Compound; Case; Theory; Remark; C 1s binding energy (referenced to the vacuum level of the adsorbate-free surface, calibrated to one measured line) [eV]
HfO₂ (amorphous, 6.7 surface OH per nm²); "C atom (bonded to 3 H and Si; one of 3 alike) of intact adsorbed SiMe3(OH), surface coverage 0.84 nm⁻²"; r²SCAN ΔSCF on r²SCAN+rVV10 geometries; "its lab check passed, but had no case like this; one small patch, and a learned potential made the glass"; 288.83